DFT results

Ca1 N4 Sr1 Ti2 (#99)
functional: DFT (r2SCAN)
K/μ: 3.06
speed of longitudinal sound waves: 6.89 km/s
transverse elastic wave velocity vt: 3.29 km/s
average sound velocity: 3.70 km/s
Debye temp.: 457 K
κ_min: 1.3 W/m·K

KSbO3-type KBiO3
functional: DFT (r2SCAN)
K/μ: 2.03
speed of longitudinal sound waves: 4.29 km/s
transverse elastic wave velocity vt: 2.34 km/s
average sound velocity: 2.61 km/s
Debye temp.: 303 K
κ_min: 0.76 W/m·K